First-principles data

Within r2SCAN with spin–orbit coupling, holes in Ag2SO3 (space group P21/c) is found to have a 300 K Seebeck coefficient when doped to 1e+18 carriers per cubic centimeter of 632 μV K⁻¹, a 300 K Seebeck coefficient when doped to 1e+19 carriers per cubic centimeter of 434 μV K⁻¹, a 300 K Seebeck coefficient when doped to 1e+20 carriers per cubic centimeter of 240 μV K⁻¹ and a 300 K Seebeck coefficient when doped to 1e+21 carriers per cubic centimeter of 77 μV K⁻¹. Within DFT (r2SCAN), hexagonal Na3La9O3(BO3)8 (space group P-62m) is found to have a phonon contribution to the Helmholtz free energy (T = 50 K) of 82 meV per atom, a phonon contribution to the Helmholtz free energy (T = 100 K) of 81 meV per atom, a phonon contribution to the Helmholtz free energy (T = 200 K) of 71 meV per atom, a phonon contribution to the Helmholtz free energy (T = 298 K) of 54 meV per atom, a phonon contribution to the Helmholtz free energy (T = 600 K) of -31 meV per atom and a phonon contribution to the Helmholtz free energy (T = 1000 K) of -197 meV per atom. rhombohedral Ba7Ga(BO3)6 (space group R-3) was studied in DFT (r2SCAN), where its averaged Ba self-IFC equals 88 N/m, its averaged Ga self-IFC equals 181 N/m, its averaged B self-IFC equals 556 N/m and its averaged O self-IFC equals 264 N/m. tetragonal Zn2SiTe4 (space group I-42m) was studied in r2SCAN and r2SCAN+rVV10, where its highest polar LO phonon frequency equals 366 cm^-1.